With DFT (r2SCAN), we obtain for Al on In's site with added H near the interface of amorphous HfO2 on amorphous In2O3 (0.3 Å into the amorphous In2O3 from interface 1) (remark: one site in one model; not checked against measurements) a binding energy (positive if bound) relative to interstitial H 4.9 Å into the amorphous In2O3 (Fermi level at the VBM of amorphous In2O3) of -0.50 eV, a binding energy (positive if bound) relative to interstitial H 4.9 Å into the amorphous In2O3 (Fermi level at mid-gap of amorphous In2O3) of -0.50 eV and a binding energy (positive if bound) relative to interstitial H 4.9 Å into the amorphous In2O3 (Fermi level at the CBM of amorphous In2O3) of -0.50 eV.